Formula & Space group & Theory & Volume [Å³/atom] \\
\hline
PbCuOSe & I4/mmm & DFT (r2SCAN) & 20.7 \\
CdIn₂SnP₄ & I-4 & DFT (r2SCAN) & 25.6 \\